Ru(0001), with a full layer of H in fcc hollows, surface Ru atom (bonded to 3 H and 9 Ru, and to C of the adsorbate; 0.5 Å above the adsorbate-free surface's top heavy atom) beside intact adsorbed CO, coverage 0.99 per nm²
functional: RPBE ΔSCF on r2SCAN+rVV10 geometries
core-level Ru 3d5/2 binding energy (from the Fermi level, calibrated to one measured line): 280.29 eV
core-level Ru 3d5/2 binding-energy shift (relative to the substrate's own line): 0.29 eV